First-principles data

amorphous SiO2 with 4.1 OH per nm², band of the Si-O stretch of O bonded to Hf and Si (mixed with the antisymmetric Hf-O stretch of O bonded to Hf and Si; Si-O stretch of OH bonded to Si; the lower in wavenumber of 2 such; one mode per cell) at the reacting site after the step O-H* + O-HfI3* → (O)2HfI2* + HI (earlier: HfI4 binds at O-H and loses I as HI), 1.5 nm² cell | rev-vdW-DF2 (remark: such values missed their lab check in r2SCAN+rVV10; one small patch, and a learned potential made the glass; the product may have lower forms) | harmonic wavenumber 950 cm-1